CrSiTe3 (R-3), I_Te, 1-in-18 replacement by rev-vdW-DF2+U => largest single-site spin moment (m_max) 3.751 μ_B
CoAgCu2 (P-6m2) by DFT-PBEsol => cell volume per atom 12.6 Å³/atom
Al2O3(11-20) surface (R3m), t_film = 6.0 Å by DFT (r2SCAN) => ionisation energy 6.92 eV
rhombohedral perovskite AlLaO3 by PBE0 => calculated E_gap 6.29 eV; vs observed: band gap 5.6 eV (perovskite)
ZrHfSe4 (C2/m), two-dimensional (2D) nanosheet, thickness 1 layer by DFT-PBE => calculated min. direct gap 0.409 eV
SrSnS2 (P21/c), (010) surface, 17.5 Å film by DFT (r2SCAN) => average nearest-neighbor distance ⟨dNN⟩ 2.686 Å, film thickness measured between the outermost atomic centers 14.81 Å, shortest interatomic distance 2.559 Å
ZnCa2Ge3H2 (Pm), Li_Ca (site 1 of 2), 1-in-8 replacement by DFT-PBEsol => density of states within about 0.4 eV of the Fermi energy 0.112 states/eV per atom
chalcopyrite AgGaS2 (I-42d), (110) surface, 8.2 Å film by PET-MAD-S 1.6 (machine-learned potential) => surface energy σ 0.46 J/m2
ZnCd4MgSeS5 (Pm) by DFT (LDA) => mean Se–neighbor distance (4 nearest neighbors) 2.505 Å, mean S–neighbor distance (4 nearest neighbors) 2.467 Å
InBP2(11-20) surface (R3m), t_film = 7.3 Å by DFT-PBEsol => ionisation energy 5.04 eV
Mo2S2SeTe (P3m1), As substituting for Se, 1 in 4 by optB86b-vdW => calculated E_gap (HOMO-LUMO) 0.000 eV
Sn2HfSe6 (C2/m), two-dimensional (2D) nanosheet, 2-layer stack by PBE0@PBE => ionisation energy 6.65 eV